Calculated properties

| Compound | Symmetry | System | Theory | Theoretical bandgap [eV] | experiment |
|---|---|---|---|---|---|
| MoSSe | - | free-standing 2D crystal, biaxial strain ε_∥ = +2% | HSE06@PBE | 2.0 | - |
| orthorhombic PdSe2 | Pbca | - | optB88-vdW | 0.0 | band gap 0.4 eV (orthorhombic, polycrystal, thermal gap, p-type) |